Q: What does HSE06 give for the S-N pair (S_N–N_i) in GaN (ground-state structure at each charge state q) (remark: the pair may not be bound; not checked against measurements)?
A: The lowest principal elastic dipole moment at charge +1 and EF = Ev (positive sign: defect expands the lattice) is 20.1 eV, the P2 (principal elastic dipole components ordered P1 ≤ P2 ≤ P3, positive = expansive), q = +1, EF = E_VBM is 23.8 eV and the highest elastic dipole principal value for the defect with charge +1, Fermi level at the top of the valence band (expansion positive) is 33.6 eV.

Task: estimate the r²SCAN+rVV10//rev-vdW-DF2 result for the reaction Hf(NH3)CpCl* → Hf(NH2)CpCl* + H* on Hf/N-terminated HfN(100) (remark: this method puts whole depositions too far uphill).
Answer: reaction energy E_rxn, non-interacting separate adsorbates -1.95 eV

Task: estimate the r²SCAN result for the Al-Mo pair (AlIn–MoIn) in c-In2O3 (charge +3, C1 symmetry, local vibrational mode: the highest of 3 found about its light atoms, mostly of atoms other than the defect's Al) (remark: the structure may be metastable in r2SCAN; further local modes may be missing; may lie within the host's longitudinal optical band).
Answer: squared amplitude of the normalised mass-weighted eigenvector on one O atom at a distance of 1.86 Å from the defect Al 0.57, squared amplitude of the normalized mass-weighted eigenvector on an O atom close to the defect 0.08, squared amplitude of the normalised mass-weighted eigenvector on one O atom at a distance of 1.96 Å from the defect Al 0.07, squared amplitude of the normalised mass-weighted eigenvector on one O atom at a distance of 1.98 Å from the defect Al 0.06 and kinetic energy distribution (KED) fraction for the Al atom in the defect 0.04

Task: estimate the r²SCAN result for a Ga atom (neighbours O at 1.82, 1.90, 1.95 and 1.99 Å; nearest metal Ga at 2.90 Å; 2.13 Å from the defect) at an O vacancy holding one H (charge 0; as H on metal; the missing O was bonded to 3 Ga; nearest metals Ga at 1.8 Å, Ga at 2.1 Å, Ga at 2.1 Å, In at 3.2 Å and Ga at 3.4 Å) in In-Ga-O in the amorphous phase (In:Ga at. ratio 1:5) (remark: a learned potential made the glass; it may ionize in a larger cell; this form is never the stable one in HSE06).
Answer: s-projected atomic spin population (PAW sphere) 0.027 electrons, p spin population ρp inside the atom's PAW sphere 0.024 electrons and on-site d spin population (PAW sphere) 0.009 electrons

Q: What does r²SCAN+rVV10 give for interstitial Ru (Ru_i) in CdMg3Te4 (No. 215) (alloy with an ordered atomic arrangement) (remark: the spin is unsure; a lower state may be missing)?
A: The number of singly occupied orbitals in the +2 charge state is 0.0, the number of singly occupied orbitals in the +1 charge state is 3, the number of singly occupied orbitals in the 0 charge state is 2, the number of singly occupied orbitals in the -1 charge state is 1, the m_loc(Ru), q = +1, PAW-sphere projection is 2.27 μB and the m_loc(Ru), q = 0, PAW-sphere projection is 1.73 μB.

Task: estimate the HSE06 on r²SCAN geometries result for an H atom (of a hydroxyl; nearest O at 0.967 and 2.14 Å; its O has Zn at 2.01 Å (which has 5 O), Ga at 2.06 Å (6 O)) at interstitial H (charge -1; as a hydroxyl; nearest metals Zn at 2.5 Å, Ga at 2.5 Å, Zn at 2.5 Å, Ga at 2.7 Å and Zn at 3.0 Å) in amorphous phase of In-Ga-Zn-O with 1:3:6 cation stoichiometry (remark: such values missed their lab check, which had only other elements; a learned potential made the glass; metals trap two of the electrons, and in HSE06 such forms are almost never as stable as charge +1; includes a lasting rearrangement of the glass).
Answer: C_Q(²H) 0.298 MHz and η (EFG) 0.06

Task: estimate the HSE06 (relaxed in HSE06) result for interstitial fluorine in amorphous Ga2O3 (averaged over sites) (remark: a learned potential made the glass; not checked against measurements; a lower hop is often missed; one hop doesn't show how mobile it is).
Answer: minimum migration barrier for a single F hop in the -1 charge state 0.98 eV

Task: estimate the ωB97M-V/SMD//B3LYP-D4 result for the second intermediate in the aqueous cleavage of the Ge-O bond of Ge(GeH3)3-OH (a cluster model of germanium) by HF2⁻ (3 further explicit waters, etchant at 1 mol/L, associative path; at this point: adduct).
Answer: Ge–O(leaving group) Wiberg bond index 0.17 and WBI of the newly formed Ge–F bond 0.47

Q: What does rev-vdW-DF2 give for the band of the Si-O stretch of O bonded to B and Si (mixed with the bend of OH bonded to Si; bend of OH bonded to B; the higher in wavenumber of 2 such; one mode per cell) at the reacting site after the step B-O-H* + Hf(NMe2)4 → B-O-Hf(NMe2)3* + HNMe2 (earlier: BCl3 binds at O-H and loses Cl as HCl, then H2O replaces the grafted group's Cl with OH, releasing HCl (twice)) on α-cristobalite SiO2(101) with 4.9 single silanols per nm² (1.6 nm² cell) (remark: such values missed their lab check in r2SCAN+rVV10; the product may have lower forms)?
A: The harm. freq. is 1071 cm⁻¹.

Q: What does B3LYP-D4/C-PCM give for SiF3–NHBH2 + H2O (aqueous Si–N cleavage, SiBN cluster model) (pure water, 3 explicit water molecules added, via the associative pathway) (remark: this method missed its lab check; ωB97M-V's Si-N barriers are far below those from measured etch rates)?
A: The ΔG at 25 °C from the lower to the upper of the two points defining the ωB97M-V barrier is 45.3 kJ mol⁻¹.

Task: estimate the r²SCAN result for an O atom (bonded to 2 In and 2 Ga; 3.11 Å from the defect) at an O vacancy (charge +2; the missing O was bonded to 2 In, 1 Ga and 1 Zn; nearest metals In at 2.1 Å, Ga at 2.4 Å, In at 2.7 Å, Zn at 2.7 Å and In at 3.5 Å) in amorphous phase of In-Ga-Zn-O with 2:1:1 cation stoichiometry (remark: such values missed their lab check; a learned potential made the glass).
Answer: ¹⁷O quadrupolar coupling constant C_Q 3.36 MHz and η (EFG) 0.58

Q: What does rev-vdW-DF2//r²SCAN+rVV10 give for the etch step F2(g) → 2 F (together on a further Si), with the surface's Si-Si and Si-H parted, and Si-H formed (the first reaction of F2 near the Si-Si dimer bond of (*Si)2(*SiH)SiF) on dimer-reconstructed Si(100)-(2×1) surface with each dimer atom capped by one H (1.18 nm² slab cell) (remark: not checked against measurements; other bonds change too)?
A: The reaction energy with the separated reactants as the zero of energy is -7.13 eV.

Q: What does r²SCAN+rVV10 give for the reaction Y-O + NH3 → Y-NH2 + H-O of one molecule with one Y-O bond in vitreous Y2O3 (reaction at one typical 2.44 Å bond, where the attacked Y has 6 O ligands and the departing O binds 4 Y at 100°, 106° and 142° to that bond) (remark: a learned potential made the glass; other bonds change too; the attacked bond doesn't fully break; counted from a lower form of the glass)?
A: The zero-point energy correction to the transition-state energy relative to the free gas and the empty glass is -0.02 eV and the reaction-energy zero-point correction ΔZPE (free gas and pristine glass as reference) is 0.08 eV.

Task: estimate the r²SCAN with HSE06 band edges result for a Rh substitutional on Ga (RhGa) in Al3GaP4 (No. 215) (alloy with an ordered atomic arrangement) (remark: less sure for a partly filled d or f shell).
Answer: (+/0) CTL above the VBM 0.88 eV, donor ionization energy (+/0) 1.42 eV, acceptor ionization energy (0/-) 1.30 eV and (0/-) CTL below the CBM 1.01 eV

Task: estimate the RPBE ΔSCF on r²SCAN+rVV10 geometries result for a C atom (in C4H10NSi; bonded to 2 H and Si, and to 2 Ti of the surface) of reacted SiMe2(NMe2)2 (split into C4H10NSi (on Ti), 2 × H (on Ti) and C2H6N (on Ti)) on bare (0001)-oriented titanium surface (adsorbed at a surface density of 0.84 × 10¹⁴ per cm²) (remark: its lab check passed, but had no case like this; other products may be lower).
Answer: EB(C 1s) (EF = 0, calibrated to one experimental line) 283.72 eV

Q: What does TASK give for oxygen vacancy near the a-La2O3/a-SiO2 interface (layer: amorphous La2O3, distance from interface 2: 4.0 Å, bonded atoms: 4 La) (remark: one site in one model; a metastable level in HSE06; the defect moves or rebonds away from this site; not converged with the cell's size; a lower structure may be missing; the same calculation in HSE06 missed its lab check)?
A: The trap energy ET − EV for the +2/+1 transition, with respect to the a-La2O3 valence band is 3.70 eV.

Task: estimate the B3LYP-D4/C-PCM result for the intermediate in the aqueous oxidation of the Si-H bond of Si(SiH3)(OH)2-H (a cluster model of silicon) by H2O2 with NH3 (3 further explicit waters, etchant at 1 mol/L, its parts already together, multistep oxidation; at this point: adduct).
Answer: distance between the central Si and the leaving H 1.496 Å

Task: estimate the rev-vdW-DF2 result for SiH2I adsorbed on the Ni/Si-terminated (111) surface of NiSi at an acetylacetonate precoverage of 1.9 nm⁻² (1.54 nm² cell, acac: acetylacetonate).
Answer: net charge of the adsorbed species by Bader analysis -0.27 e, work function change upon adsorption, ΔΦ 0.09 eV and highest harmonic vibrational frequency of the adsorbate 2125 cm⁻¹

Task: estimate the r²SCAN with HSE06 band edges result for a Pt substitutional on Ga (PtGa) in AlGa3P4 (No. 215) (alloy with an ordered atomic arrangement).
Answer: no-phonon line energy for hole trapping by the defect in charge state -1 1.17 eV, Franck-Condon shift dFC for capture of a hole by a center of charge -1 0.22 eV, ⟨ħω⟩ (h⁺ capture, initial q = -1) 29 meV, Huang–Rhys factor S (lower bound, hole capture, q = -1) 7.8, classical barrier for nonradiative hole capture in charge state -1 1.02 eV and PL FWHM (300 K, hole capture, initial charge -1) 0.26 eV

Task: estimate the PBEsol ΔSCF on r²SCAN+rVV10 geometries result for a C atom (bonded to 3 H and N; one of 4 alike) of intact adsorbed W(NtBu)2(NMe2)2 on bare (0001)-oriented ruthenium surface (adsorbed at a surface density of 0.63 × 10¹⁴ per cm²) (remark: not checked against measurements; partly dissociated, with a bond stretched by over 18%; at best metastable, as a reacted form is lower).
Answer: core-level C 1s binding-energy shift (relative to C bonded to 3 H and N in gaseous W(NtBu)2(NMe2)2, after adding the adsorbate-free surface's work function) -0.47 eV

Q: What does PBEsol ΔSCF on HSE06 geometries give for an In atom (bonded to 5 O at 2.03 to 2.20 Å; 4.3 Å from the defect's centre; 1.4 Å into the amorphous InGaZnO4 from the interface) at an O vacancy with added H (charge +3; 0.3 Å into the amorphous InGaZnO4 from the interface) in a stack of a-SiO2 on a-InGaZnO4 (model 2) (remark: atoms' shifts narrowly missed their lab check; one small model of the interface; includes a wider rearrangement of the stack; atoms move off their sites; the passivant doesn't stay bonded at the defect; a final state kept from drawing electrons into an empty level)?
A: The EB − ⟨EB⟩ for In 3d (average taken inside the amorphous InGaZnO4 without the defect) is 1.00 eV, the In 3d initial-state shift with respect to the average binding energy in the interior of the amorphous InGaZnO4 without the defect is 0.88 eV and the screening contribution to the In 3d binding-energy shift with respect to the average inside the a-InGaZnO4 without the defect is 0.12 eV.

Task: estimate the HSE06 on r²SCAN geometries result for a Zn atom (bonded to 3 O; to 4 O without the defect; 1.92 Å from the defect) at an O vacancy (charge 0; the missing O was bonded to 1 In, 1 Ga and 2 Zn; nearest metals Zn at 1.8 Å, In at 1.9 Å, Zn at 1.9 Å, Ga at 2.5 Å and Zn at 3.4 Å) in amorphous phase of In-Ga-Zn-O with 1:1:2 cation stoichiometry (remark: such values missed their lab check; a learned potential made the glass).
Answer: QCC C_Q for Zn-67 -19.7 MHz

Q: What does ωB97M-V/SMD//B3LYP-D4 give for the first intermediate in the aqueous cleavage of the Si-O bond of Si(CH3)2F-OSiH3 (a cluster model of a low-k organosilicate) by water (3 further explicit waters, in pure water, associative path; at this point: adduct)?
A: The Si–O(leaving group) Wiberg bond index is 0.51, the intrinsic atomic orbital partial charge on the central silicon atom is 1.72 e and the intrinsic atomic orbital (IAO) charge of the departing oxygen is -1.02 e.

Task: estimate the rev-vdW-DF2 result for the reaction Al(CH3CH(CH2)CH3)3* → Al(CH3CH(CH2)CH3)2* + CH3CH(CH2)CH3* on Al-terminated RuAl(100) precovered with 1.9 tmm per nm² (1.61 nm² cell, tmm: trimethylenemethane) (remark: this method missed its lab check on clean surfaces' barriers; the clean surface was searched harder than the layer; it binds differently on the clean surface).
Answer: transition-state destabilization relative to the clean surface, both energies referenced to the gas (positive = less stable) 0.84 eV